Simulation summary

Al3Rh3NiPd2Zn3 [Imm2] by HISS (remark: doubtful: the cell and its end members may not have kept one structure) → AlRhPdZn–AlRhNiZn mixing energy (F4̄3m endmembers as reference) 3.111 meV atom⁻¹